First-principles data

MgCdO2 (space group R3m, #160) ((0001) biaxial strain, ε = +1.2%) was studied in PET-OMat-S (machine-learned potential), where its strain energy equals 2.164 meV atom⁻¹ and its mean in-plane stress (negative in compression) equals 1.923 GPa.

Within mBEEF, PbTi2SnO6 (space group Amm2, #38) ((001) biaxial strain, ε = +3.6%) (remark: doubtful: it relaxed to a cell whose proportions differ from the given one's by over 8%) is found to have a strain energy of 20.27 meV atom⁻¹ and a mean in-plane stress (negative in compression) of 6.371 GPa.

Within SevenNet-l3i5 (machine-learned potential), Hf2MnRh (space group P4/mmm, #123) (uniaxial [110] strain of +1.6%, laterally clamped) is found to have a strain energy of 2.337 meV atom⁻¹ and a σ_uniaxial (tensile > 0) of 2.714 GPa.

Within r2SCAN, 2H-carborundum ((11-20) biaxial strain, ε = +0.75%) is found to have a strain energy of 2.037 meV atom⁻¹ and a mean in-plane stress (negative in compression) of 4.267 GPa.

Within LDA, In3Al2P2As3 (space group R3m, #160) ((0001) biaxial strain, ε = +1%) is found to have a strain energy of 2.171 meV atom⁻¹ and a mean in-plane stress (negative in compression) of 1.404 GPa.

Within PET-MAD-S 1.6 (machine-learned potential), NaTl-type lithium aluminide (+2.25% equibiaxial strain in (110), other strain components zero) is found to have a strain energy of 5.722 meV atom⁻¹ and a mean in-plane stress (negative in compression) of 2.478 GPa.

KNaTl2I4 (space group P2/m, #10) (uniaxially strained by -3% along [100]) was studied in r2SCAN, where its strain energy equals 1.437 meV atom⁻¹ and its σ_uniaxial (tensile > 0) equals -0.356 GPa.

Within PBEsol, ScGaAl2N4 (space group Pm) (-0.5% biaxial strain in the (100) plane) is found to have a strain energy of 0.621 meV atom⁻¹ and a mean in-plane stress (negative in compression) of -1.673 GPa.

beryllium selenide (space group P42/mnm, #136) (uniaxially strained by -2% along [001]) was studied in GFN1-xTB (tight binding), where its strain energy equals 3.999 meV atom⁻¹ and its σ_uniaxial (tensile > 0) equals -3.631 GPa.

Cs2MgH4 (space group I4/mmm, #139) ((100) biaxial strain, ε = -1.2%) was studied in r2SCAN, where its strain energy equals 0.639 meV atom⁻¹ and its mean in-plane stress (negative in compression) equals -0.451 GPa.

delafossite AgAlO2 (space group R-3m) (+0.5% biaxial strain in the (0001) plane) was studied in PET-OMat-S+D3(BJ) (machine-learned potential), where its strain energy equals 0.617 meV atom⁻¹ and its mean in-plane stress (negative in compression) equals 1.760 GPa.

Within PBEsol, Al3B3As4Sb2 (space group P3m1, #156) ((0001) biaxial strain, ε = +0.75%) (remark: doubtful: the k-mesh, or the interpolation on it, may be too coarse) is found to have a strain energy of 0.571 meV atom⁻¹ and a mean in-plane stress (negative in compression) of 0.575 GPa.

Within HISS+SOC, In3Ga3P4Sb2 (space group P3m1) (+3% shear strain between [11-20] and [1-100]) (remark: doubtful: the result may have an error that comes from the set-up or the analysis) is found to have a strain energy of 3.848 meV atom⁻¹ and a shear stress τ of 1.452 GPa.

Within SevenNet-0 (machine-learned potential), PdPt2Bi2 (space group R-3m) (+2% biaxial strain in the (0001) plane, other dimensions held) is found to have a strain energy of 10.81 meV atom⁻¹ and a mean in-plane stress (negative in compression) of 3.668 GPa.

CdPtSn2O6 (space group Cmmm, #65) (uniaxially strained by +1.5% along [001]) was studied in MACE-MPA-0 (machine-learned potential), where its strain energy equals 1.567 meV atom⁻¹ and its σ_uniaxial (tensile > 0) equals 2.529 GPa.

Within MS0, CsBrF2 (space group R-3m, #166) ((0001) biaxial strain, ε = +0.75%) is found to have a strain energy of -0.011 meV atom⁻¹ and a mean in-plane stress (negative in compression) of 0.195 GPa.

CdHg3O4 (space group Pm) (-2% biaxial strain in the (010) plane) was studied in r²SCAN+D3(BJ), where its strain energy equals 7.096 meV atom⁻¹ and its mean in-plane stress (negative in compression) equals -3.959 GPa.

Within HSE06, mercury(II) telluride (space group P42/mnm, #136) ((001) biaxial strain, ε = +1%) is found to have a strain energy of 1.214 meV atom⁻¹ and a mean in-plane stress (negative in compression) of 0.520 GPa.

Sc2YAl2N5 (space group R3m, #160) ((0001) biaxial strain, ε = -1.5%) was studied in PET-OMat-S+D3(BJ) (machine-learned potential), where its strain energy equals 7.649 meV atom⁻¹ and its mean in-plane stress (negative in compression) equals -7.936 GPa.

Within r2SCAN, MgZnSSe (space group R3m, #160) (-2.4% equibiaxial strain in (10-10), other strain components zero) is found to have a strain energy of 12.63 meV atom⁻¹ and a mean in-plane stress (negative in compression) of -3.798 GPa.

Within PET-OMat-S (machine-learned potential), MgCu2GeSe4 (space group I-42m, #121) (uniaxial [001] strain of +3%, laterally clamped) is found to have a strain energy of 4.772 meV atom⁻¹ and a σ_uniaxial (tensile > 0) of 2.155 GPa.

Within r2SCAN, BaB2PbO6 (space group R-3, #148) ((10-10) biaxial strain, ε = +2%) is found to have a strain energy of 4.768 meV atom⁻¹ and a mean in-plane stress (negative in compression) of 2.756 GPa.

Al4AsSb3 (space group P3m1, #156) (uniaxial [0001] strain of +3%, laterally clamped) was studied in PET-OMat-S (machine-learned potential), where its strain energy equals 8.690 meV atom⁻¹ and its σ_uniaxial (tensile > 0) equals 3.122 GPa.

Within r2SCAN, β-beryllium monoxide (uniaxially strained by -1% along [001]) is found to have a strain energy of 1.063 meV atom⁻¹ and a σ_uniaxial (tensile > 0) of -4.432 GPa.